clean C54 TiSi2(001) surface, surface Ti atom (bonded to 6 Si, and to 2 F of the adsorbate; level with the adsorbate-free surface's top heavy atom) beside intact adsorbed MoF6, adsorbed at a surface density of 0.64 × 10¹⁴ per cm² by RPBE ΔSCF on r2SCAN+rVV10 geometries (remark: its lab check passed, but had no case like this; the thin slab distorts; the surface is metastable, as it has a lower form; partly dissociated, with a bond stretched by over 18%; its calibration, in a metal, may not carry over; at best metastable, as a reacted form is lower; a bond of the surface opens) → Ti 2p3/2 core-electron binding energy (CEBE) from EF on a scale anchored to one measured line 454.34 eV
bare (100) face of TiN, surface Ti atom (bonded to 5 N, and to F of the adsorbate; level with the adsorbate-free surface's top heavy atom; one of 4 alike) beside the adsorbed product of the step MoF6 → MoF5* + F*, adsorbed at a surface density of 0.86 × 10¹⁴ per cm² by r2SCAN ΔSCF on r2SCAN+rVV10 geometries (remark: its lab check passed, but had no case like this; the program warned about the relaxation's electronic state; may be in another magnetic state; its calibration, in a metal, may not carry over; the product may have lower forms; may include a change of magnetic state) → Ti 2p3/2 core-electron binding energy (CEBE) from EF on a scale anchored to one measured line 453.75 eV
hydroxylated anatase TiO2(001) surface (4.7 terminal OH/nm²), surface Ti atom (bonded to 5 O, and to O of the adsorbate; 1.5 Å below the adsorbate-free surface's top heavy atom) beside the adsorbed product of the step O-TiCl3* + H2O → O-TiCl2(OH)* + HCl (earlier: TiCl4 binds at O-H and loses Cl as HCl), adsorbed at a surface density of 0.78 × 10¹⁴ per cm² by PBEsol ΔSCF on r2SCAN+rVV10 geometries (remark: its lab check passed, but had no case like this; the real surface's full reconstruction is left out; its calibration, in a metal, may not carry over; the product may have lower forms; less sure for a transition metal in a compound) → Ti 2p3/2 XPS binding energy referred to the vacuum level of the surface before adsorption and calibrated to a single measured peak 463.09 eV
(010)-oriented monoclinic HfO2 between two (001)-oriented TiN electrodes, Ti atom (bonded to 6 N at 2.09 to 2.14 Å; 4.2 Å into the electrode from the electrode's outer plane) in a stack by LAK ΔSCF on r2SCAN geometries (remark: atoms' shifts narrowly missed their lab check; one small model of the interface; the stack has a lower, rebuilt form) → BE(Ti 2p3/2) from the Fermi level after calibration against a single measured line 454.96 eV, Ti 2p BE shift vs. the electrode-interior average -0.01 eV